Q: What does the bands' velocities (r2SCAN, with PBEsol's spin-orbit correction) give for RaNb7O9 (P4/mmm)?
A: The Drude plasma frequency from r2SCAN, SOC-corrected where applicable is 2.87 eV.

Q: What does the bands' velocities (r2SCAN, with PBEsol's spin-orbit correction) give for Sc3Hf2Sb3 (P63/mcm)?
A: The Drude plasma frequency from r2SCAN, SOC-corrected where applicable is 3.18 eV.

Q: What does the bands' velocities (r2SCAN, with PBEsol's spin-orbit correction) give for epsilon-Cu3Sn (Pmmn)?
A: The Drude plasma frequency from r2SCAN, SOC-corrected where applicable is 7.42 eV.

Task: estimate the the bands' velocities (r2SCAN, with PBEsol's spin-orbit correction) result for cubic AuZnGa (No. 216).
Answer: Drude plasma frequency from r2SCAN, SOC-corrected where applicable 8.58 eV